Crystal  Space group  Case  Functional  Result
CdHgTe5Zn3  Cm  -  LDA  computed energy of the lowest unoccupied state relative to the highest occupied state 0.141 eV
AsLaS  Pnma  tellurium incorporated on the sulfur sublattice, 1 of 8 replaced  N12  computed energy of the lowest unoccupied state relative to the highest occupied state 0.000 eV
VTaO4  I41md  neutral Ta vacancy, 36-atom cell  HSE06  computed energy of the lowest unoccupied state relative to the highest occupied state 1.967 eV; total magnetic moment per cell 7 Bohr magnetons; largest on-site spin moment 1.636 Bohr magnetons
Al6As3In2P5  P3m1  neutral phosphorus vacancy defect (site 1 of 5), 48-atom supercell  PBEsol  computed energy of the lowest unoccupied state relative to the highest occupied state 0.000 eV